According to DFT-HSE06, amorphous silicon scandium oxynitride (Si0.91Sc0.09O1.146N0.539) (remark: a learned potential made the glass) has a calculated E_g including tail states of 4.352 eV.
According to DFT-HSE06, a-Al0.49Si0.29Mg0.17Ti0.05O1.58 (remark: a learned potential made the glass) has a calculated E_g including tail states of 4.798 eV.
According to DFT-HSE06, amorphous silicon aluminum oxynitride (Si0.94Al0.06O1.743N0.152) (remark: a learned potential made the glass) has a calculated E_g including tail states of 4.862 eV.
At the DFT-r2SCAN level, amorphous silicon yttrium oxynitride (Si0.59Y0.41O1.588N0.138) (remark: a learned potential made the glass) shows a calculated E_g including tail states of 4.210 eV.
According to DFT-HSE06, a-Si0.47Y0.45La0.08O1.73 (remark: a learned potential made the glass) has a calculated E_g including tail states of 5.630 eV.
According to DFT-HSE06, amorphous silicon aluminum titanium oxynitride (Si0.73Al0.22Ti0.05O1.282N0.405) (remark: a learned potential made the glass) has a calculated E_g including tail states of 3.675 eV.
At the DFT-HSE06 level, amorphous Si71Sc29 oxide (remark: a learned potential made the glass) shows a calculated E_g including tail states of 5.824 eV.
At the DFT-HSE06 level, amorphous Si79Sc13Al8 oxynitride with 26% N (remark: a learned potential made the glass) shows a calculated E_g including tail states of 4.305 eV.
At the DFT-HSE06 level, amorphous silicon tantalum oxynitride (Si0.81Ta0.19O1.323N0.515) (remark: a learned potential made the glass) shows a calculated E_g including tail states of 3.549 eV.
According to DFT-r2SCAN, amorphous 55.7Al₂O₃-33Y₂O₃-11.3SiO₂ (mol%) (remark: a learned potential made the glass) has a calculated E_g including tail states of 4.228 eV.
According to DFT-r2SCAN, a-Ta0.4Si0.35Al0.19Sr0.06O2.04 (remark: a learned potential made the glass) has a calculated E_g including tail states of 3.978 eV.
According to DFT-HSE06, amorphous silicon tantalum scandium oxynitride (Si0.59Ta0.23Sc0.18O1.35N0.45) (remark: a learned potential made the glass) has a calculated E_g including tail states of 3.904 eV.
At the DFT-HSE06 level, amorphous 87.2SiO₂-10.3TiO₂-2.6Sc₂O₃ (mol%) (remark: a learned potential made the glass) shows a calculated E_g including tail states of 5.008 eV.
At the DFT-r2SCAN level, amorphous silicon aluminum oxynitride (Si0.63Al0.37O1.167N0.432) (remark: a learned potential made the glass) shows a calculated E_g including tail states of 3.779 eV.
According to DFT-HSE06, amorphous Al68Si26Ti6 oxide (remark: a learned potential made the glass) has a calculated E_g including tail states of 4.364 eV.
At the DFT-HSE06 level, amorphous silicon aluminum yttrium lanthanum oxynitride (Si0.6Al0.26Y0.08La0.06O1.643N0.105) (remark: a learned potential made the glass) shows a calculated E_g including tail states of 5.247 eV.
At the DFT-HSE06 level, amorphous Al48Si39Y13 oxide (remark: a learned potential made the glass) shows a calculated E_g including tail states of 5.669 eV.
According to DFT-HSE06, a-Si0.76Sc0.24O1.88 (remark: a learned potential made the glass) has a calculated E_g including tail states of 5.550 eV.
At the DFT-HSE06 level, amorphous Si56Al25Y19 oxynitride with 24% N (remark: a learned potential made the glass) shows a calculated E_g including tail states of 4.731 eV.
According to DFT-HSE06, amorphous silicon magnesium oxynitride (Si0.95Mg0.05O1.542N0.272) (remark: a learned potential made the glass) has a calculated E_g including tail states of 4.548 eV.
At the DFT-HSE06 level, amorphous aluminum silicon oxynitride (Al0.63Si0.37O1.045N0.427) (remark: a learned potential made the glass) shows a calculated E_g including tail states of 4.365 eV.
At the DFT-HSE06 level, a-Si0.57Y0.33Ta0.1O1.88 (remark: a learned potential made the glass) shows a calculated E_g including tail states of 5.758 eV.
At the DFT-r2SCAN level, amorphous silicon tantalum oxynitride (Si0.7Ta0.3O1.59N0.373) (remark: a learned potential made the glass) shows a calculated E_g including tail states of 3.030 eV.
According to DFT-HSE06, amorphous Si74Al18Y8 oxide (remark: a learned potential made the glass) has a calculated E_g including tail states of 5.983 eV.